Computed values

Calculations on the (11-20) surface of Pt2AuZn7 (space group P3m1) (8.5 Å film) with DFT-PBEsol yield a density of electronic states g(E) within roughly 0.2 eV on either side of the Fermi level of 0.353 states/eV per atom.
Calculations on Re substituting for Nb in A15 Nb3Ge (space group Pm-3n) (1 in 24) with r2SCAN+SOC yield a density of electronic states g(E) within roughly 0.4 eV on either side of the Fermi level of 0.942 states/eV per atom.
Calculations on the monoclinic ordered AlP$_{0.6}$As$_{0.4}$(010) surface (space group Cm) (t$_{film}$ = 3.9 Å) with hybrid DFT (HSE06) yield a calculated energy gap of 2.87 eV.
Calculations on a Cl-on-Se substitution in tetragonal Mg$_{2}$CuGaSe$_{4}$ (space group I-42m) (1 of 20 replaced) with hybrid DFT (HSE06) yield a cell parameter a of 5.825 Å, a lattice parameter c of 11.58 Å, an average distance from the impurity site to the 4 nearest atoms of 2.722 Å and a ΔV$_{atom}$/V$_{atom}$ of 1.124 %.